Computed values

one adsorbed Cu atom at a step along the close-packed direction of Cu(100) with an alternating Cu–Ag edge; transition-state theory on RPBE with r2SCAN+rVV10's prefactor (remark: the same calculation in r2SCAN+rVV10 missed its lab check on barriers; the adatom is metastable, as it's lower once it enters or rearranges the surface; the added element's arrangement is assumed); rate constant k(25 °C) per path for terrace hops 11000 s⁻¹; rate constant k(100 °C) per path for terrace hops 560000 s⁻¹; rate constant k(250 °C) per path for terrace hops 5.1e+07 s⁻¹; rate constant k(400 °C) per path for terrace hops 6.1e+08 s⁻¹
a single Rh adatom at a B step (with a triangular microfacet), with Ge in every second site of its edge, of Rh(111); transition-state theory on RPBE with PBEsol's prefactor (remark: the same calculation in r2SCAN+rVV10 missed its lab check on barriers; the adatom is metastable, as it's lower once it enters or rearranges the surface; the added element's arrangement is assumed); rate constant k(25 °C) per path for terrace hops 2.6e+09 s⁻¹; rate constant k(100 °C) per path for terrace hops 1e+10 s⁻¹; rate constant k(250 °C) per path for terrace hops 4.6e+10 s⁻¹
a single Cu adatom at a B step (with a triangular microfacet) of Ir(111); transition-state theory on RPBE with r2SCAN+rVV10's prefactor (remark: the same calculation in r2SCAN+rVV10 missed its lab check on barriers); rate constant k(25 °C) per path for terrace hops 9.4e+09 s⁻¹; rate constant k(100 °C) per path for terrace hops 2.8e+10 s⁻¹; rate constant k(250 °C) per path for terrace hops 9.8e+10 s⁻¹